DFT results

RuMnCaSi2 (I-4m2, tetragonal) was studied in PBEsol, where its electronic density of states near the Fermi level (within about 0.2 eV) equals 0.461 states/eV per atom, its spin polarization P close to the Fermi level equals 2.09 %, its polycrystalline shear modulus in the Voigt-Reuss-Hill approximation equals 64.74 GPa, its E_VRH equals 164.6 GPa, its elastic modulus C11 equals 187.1 GPa and its elastic modulus C12 equals 91.95 GPa.

Within HISS, the (101) surface of RhNi2Al3 (P4/mmm) (13.8 Å film) is found to have an electronic density of states near the Fermi level (within about 0.2 eV) of 0.289 states/eV per atom.